InGaZnO4 in a low-density amorphous state at 4.75 g/cm³, O atom (neighbours Zn at 2.01 Å (which has 4 O), Ga at 2.02 Å (3 O), In at 2.21 Å (5 O), In at 2.21 Å (4 O); 2.51 Å from the defect) at an O vacancy (charge 0; the missing O was bonded to 2 In and 1 Ga; nearest metals Ga at 1.4 Å, In at 1.7 Å, In at 2.3 Å, Ga at 3.3 Å and Zn at 3.8 Å) / r2SCAN with half a core hole (remark: such values missed their lab check; a learned potential made the glass) / shift of the onset of the O K-edge absorption (relative to the same atom without the defect) -0.88 eV / shift of the centroid of the O K-edge absorption (relative to the same atom without the defect) -0.49 eV